DFT results

* near-interfacial Zn-on-In defect (H added) in Al2O3 (amorphous) on In2O3(001) (bixbyite), 3.9 Å into the bixbyite In2O3 from interface 1: DFT-HSE06 (remark: one site in one model; not checked against measurements) binding energy (positive if bound) relative to interstitial H 7.3 Å into the bixbyite In2O3 (Fermi level at the VBM of bixbyite In2O3) -0.05 eV, binding energy (positive if bound) relative to interstitial H 7.3 Å into the bixbyite In2O3 (Fermi level at mid-gap of bixbyite In2O3) 0.74 eV, binding energy (positive if bound) relative to interstitial H 7.3 Å into the bixbyite In2O3 (Fermi level at the CBM of bixbyite In2O3) 0.74 eV